Computed values

Calculations on an O atom (bonded to 2 In, 1 Ga and 1 Zn; 2.59 Å from the defect) at an O vacancy holding one H (charge +1; as H on metal; the missing O was bonded to 2 Ga and 1 Zn; nearest metals Zn at 2.0 Å, Ga at 2.5 Å, Ga at 3.3 Å, In at 3.6 Å and In at 3.7 Å) in a-InGaZnO4 at a low density of 4.75 g/cm³ with HSE06 on r2SCAN geometries (remark: such values missed their lab check; a learned potential made the glass; includes a lasting rearrangement of the glass) yield an electric quadrupole coupling constant C_Q of the O-17 nucleus of 4.71 MHz.

With HSE06, we obtain for an O vacancy with added 2 F near the interface of amorphous SiO2 on amorphous InGaZnO4 (2.2 Å into the amorphous InGaZnO4 from interface 1) (remark: one site in one model; not checked against measurements) a −ΔE for the capture of 2 free F atoms, with q = 0 before and after capture of 9.12 eV and a total binding energy with respect to 2 isolated F atoms (positive = stable), Fermi level at the a-InGaZnO4 conduction band edge of 9.12 eV.

Calculations on single Cu adatom on a free-standing pristine 1T-ZrS2 monolayer (at the site where it adsorbs) with r2SCAN+rVV10 (remark: this method missed its lab check) yield an out-of-plane distance from the center plane of the sheet of 1.91 angstrom.

Calculations on reacted H2 (split into 2 × H (on Ru)) on bare Ru(0001) surface (θ = 0.99 nm⁻²) with r2SCAN on r2SCAN+rVV10 geometries (remark: other products may be lower) yield a work function (WF) of the surface with the adsorbed species of 5.05 eV.

Calculations on the etch step *Al + *OH + HCl(g) → *Al-Cl + H2O(g) (HCl turning OH into H2O; once the site has reacted with 1 HCl) on α-Al2O3 (0001), clean surface (1.37 nm² surface cell) with RPBE//r2SCAN+rVV10 (remark: not checked against measurements) yield an adsorption energy of the unreacted molecule (negative = exothermic) of -0.44 eV, a ΔE_rxn (separated reactants → separated products) of -0.17 eV, a reaction energy to the adsorbed products, referenced to the separated reactants, excluding desorption of -0.81 eV and a desorption energy of the gaseous reaction product of 0.64 eV.

With HSE06, we obtain for O vacancy with 2 added F atoms near the amorphous HfO2/amorphous In3GaZn2O8 interface (0.1 angstroms inside the HfO2 (amorphous) from interface 1) (remark: one site in one model; the glass itself may hold the carrier; this method missed its lab check) a thermodynamic transition level ε(+1/0) relative to the valence band maximum of amorphous In3GaZn2O8 of 0.36 eV.

Calculations on an O atom (bonded to 4 In; 2.99 Å from the defect) at interstitial H (charge -1; as H on metal; nearest metals In at 1.8 Å, In at 2.1 Å, In at 2.8 Å, In at 2.8 Å and In at 2.8 Å) in a-InGaZnO (In:Ga:Zn = 10:1:1) with HSE06 on r2SCAN geometries (remark: such values missed their lab check; a learned potential made the glass; usually not the lowest form at this charge) yield an electric quadrupole coupling constant C_Q of the O-17 nucleus of -2.25 MHz.

With ωB97M(2)//PBE0-D3(BJ), we obtain for the gas-phase reaction HfH4 + NH3 → HfH3(NH2) + H2 (remark: not checked against measurements; the reactants first form a complex; the barrier from the reactants' complex may be much higher) an apparent enthalpy barrier of the single step at 298 K, relative to infinitely separated reactants of -23.9 kJ/mol.

With r2SCAN + T-matrix and Boltzmann transport, we obtain for a boron dopant on an arsenic site (B_{As}) in ZB gallium arsenide (1×10²⁰ cm⁻³ of defects in the -2 charge state, neglecting phonon-carrier scattering) (remark: this method missed its lab check on dopants that give free carriers; the defect's scattering is probably a little low) an average phonon-defect scattering rate at 0.5 THz of 0.013 ns⁻¹, an average phonon-defect scattering rate at 1 THz of 0.22 ns⁻¹, an average phonon-defect scattering rate at 1.5 THz of 1.4 ns⁻¹, an average phonon-defect scattering rate at 2 THz of 10 ns⁻¹, an average phonon-defect scattering rate at 3 THz of 63 ns⁻¹ and an average phonon-defect scattering rate at 4 THz of 26 ns⁻¹.

With HSE06-D3(BJ)//r2SCAN+rVV10, we obtain for the reaction HfCp2Me2 → Hf(C5H5)2Me* + Me* (HfCp2Me2 = bis(cyclopentadienyl)dimethylhafnium) on a-MoO3 with 4.1 OH/nm² (Mo native oxide model) (1.46 nm² supercell) (remark: not checked against measurements; one patch of a glass that a learned potential made) an E(adsorbed products) − E(separated reactants) of -2.19 eV.

With rev-vdW-DF2, we obtain for NO-covered Al/Ni-terminated NiAl(110) (surface cell area 0.94 nm²) a work function Φ at 17.0 nm⁻² of 6.49 eV and an average net Bader charge on each adsorbate at 17.0 nm^-2 of -0.65 e.

Calculations on the reaction O-H* + HfCp(NMe2)3 → O-Hf(C5H5)(NMe2)2* + HNMe2 (HfCp(NMe2)3 = (cyclopentadienyl)tris(dimethylamido)hafnium) at a full inhibitor layer of methanesulfonic acid (bound by MeSO3H + OH* → CH3SO3* + H2O; 3.4 per nm²) on amorphous SiO2 with 4.1 OH per nm² (1.45 nm² cell) with r2SCAN+rVV10 (remark: not checked against measurements; a spectator ligand has slipped on or left its metal; one patch of a glass that a learned potential made; the slab has a lower form) yield an E(adsorbed products) − E(separated reactants) of 0.55 eV and a ΔE_rxn (separated reactants → separated products) of 1.25 eV.

Calculations on CoCp(CO)2 adsorbed on Si(100)-(2×1), with one H on each dimer atom (molecularly adsorbed at 0.85 per nm²) with r2SCAN+rVV10 yield a shortest nonbonded C···H distance between adsorbate C and surface H of 2.73 angstrom and a largest Δr(Co–C) upon adsorption of 0.014 angstrom.

With HSE06 (partly with r2SCAN force constants) + T-matrix and Boltzmann transport, we obtain for an oxygen dopant on an arsenic site (O_{As}) in cubic aluminum arsenide (charge state -1, off-center O, free-carrier scattering neglected) (remark: the same calculation in r2SCAN missed its lab check on dopants that give free carriers; the defect's scattering is probably a little low) a k_L (300 K, defect conc. 1e17 cm⁻³) of 99.7 W/m-K, a lattice thermal conductivity (LTC) with 1 × 10^18 defects/cm^3 at room temperature of 95.9 W/m-K, a κ_ph (T = 300 K, n_def = 1 × 10¹⁹ cm⁻³) of 72.5 W/m-K, a lattice thermal conductivity at room temperature for a defect concentration of 1 × 10²⁰ cm⁻³ of 29.8 W/m-K and a lattice thermal conductivity at room temperature for a defect concentration of 1 × 10²¹ cm⁻³ of 9.46 W/m-K.

With HSE06 on r2SCAN+rVV10 geometries, we obtain for Zn/Nb co-substituted wurtzite GaN with cation-site fractions of 33.3% Zn and 16.7% Nb (σ = 0, Ga24Zn16Nb8N48 SQS (one configuration), lowest path found for P reversal of 48 f.u., no constraint on the path) (remark: not checked against measurements) a polarisation switching barrier of 46.8 meV per formula unit.

With ωB97M-V//ωB97X-D3(BJ), we obtain for the gas-phase electron-impact dissociative ionization ScBr + e⁻ → Br⁺ + Sc + 2e⁻ (remark: not checked against measurements; includes a large, rough spin-orbit shift; a ground state's spin is unsure) a thermodynamic threshold energy at 0 K of 15.40 eV.

With r2SCAN, we obtain for an O atom (bonded to 2 In and 1 Ga; 2.89 Å from the defect) at an O vacancy holding one H (charge +1; as H on metal; the missing O was bonded to 2 In and 1 Ga; nearest metals Ga at 1.7 Å, In at 2.1 Å, In at 2.8 Å, Ga at 3.1 Å and Ga at 3.2 Å) in amorphous In-Ga oxide (In:Ga = 1:1) (remark: such values missed their lab check; a learned potential made the glass) an electric quadrupole coupling constant C_Q of the O-17 nucleus of 5.36 MHz and an electric field gradient asymmetry parameter of 0.05.

Calculations on Si-H bond oxidation by HO2⁻ in water (Si cluster model SiH(SiH3)2-H) (1 further explicit water, etchant at 1 mol/L, multistep oxidation) with ωB97M-V/C-PCM//B3LYP-D4 (remark: this method missed its lab check; the change with temperature is unreliable; probably too high, as this functional overestimates saddles with a long O-O bond; with so few waters the separated reactants lie too high, so the etchant seems too reactive) yield a log10(k_Eyring/s⁻¹) per bond at 80 °C with 1 mol/L etchant of 3.3.

With r2SCAN+rVV10, we obtain for an unsupported 8-cation-layer (101) slab cleaved from ferroelectric o-Hf0.5Zr0.5O2 (Pca21) ([001] polar axis, Hf and Zr on alternating atomic planes, coverage per 37 Å² of 1 OH⁻ (positive face) and 1 H⁺ (negative face)) (remark: not checked against measurements; sensitive to the arrangement of H) a vacuum-level shift on going from the negatively to the positively polarised face of 0.14 eV and a change in ionization potential relative to the bare film (from the bulk VBM, averaged over both surfaces) of -0.45 eV.

With r2SCAN+rVV10 in VASP, we obtain for CO2 adsorbed on bare monoclinic HfO2(-111) (coverage 0.76 per nm², intact) an adsorption energy, negative when adsorption is favourable of -1.49 eV.

Calculations on the vapor-phase conversion of TiI4 and SiH2Cl2 into TiHI3 and SiHCl2I by exchange of ligands with transition-state theory with Eckart tunneling on PBE0-D3(BJ)//ωB97X-D3(BJ) (remark: not checked against measurements) yield a log10 k at 100 °C (high-pressure limit, k in cm³ molecule⁻¹ s⁻¹) of -28.1, a log10 k at 200 °C (high-pressure limit, k in cm³ molecule⁻¹ s⁻¹) of -25.3, a log10 k at 300 °C (high-pressure limit, k in cm³ molecule⁻¹ s⁻¹) of -23.4 and a log10 k at 400 °C (high-pressure limit, k in cm³ molecule⁻¹ s⁻¹) of -22.1.

Calculations on one Mo atom on free-standing monolayer 1H-MoS2 with a 21.8° tilt boundary of pentagons and heptagons, with Mo-Mo bonds (adatom at its adsorption site, supercell with 120 sheet atoms) with r2SCAN+rVV10 (remark: the cell has a second, opposite boundary) yield a HOMO level, with the atom-side vacuum level as zero of -5.37 eV and a lowest unoccupied eigenvalue aligned to the electrostatic vacuum potential on the atom's side of -5.13 eV.

With HSE06-D3(BJ)//r2SCAN+rVV10, we obtain for the etch step (*N)2SiF2 + HF(g) → (*N)SiF3 + *NH (HF breaking the Si-N back bond; once the site has reacted with 1 HF; the site also has a dative bond to *NH2) on β-Si3N4(0001) with a mixed termination of 6.0 NH and 6.0 F per nm² (1.50 nm² surface cell) (remark: r2SCAN+rVV10 missed its lab check on barriers) a relative TS energy (separated reactants = 0) of 0.73 eV.

With r2SCAN-D4//ωB97X-D3(BJ), we obtain for the gas-phase reaction Si(OCH3)3(CH2CH2CH3) + Si(OH)(CH3)(OSiH3)2 → Si(CH3)(OSiH3)2(OSi(OCH3)2(CH2CH2CH3)) + CH3OH (second reactant: a molecular model of a silanol beside a methyl; surface modeled: a low-k organosilicate) (remark: not checked against measurements) an activation enthalpy at 298 K relative to the separated reactants on the singlet surface of 45.8 kJ/mol.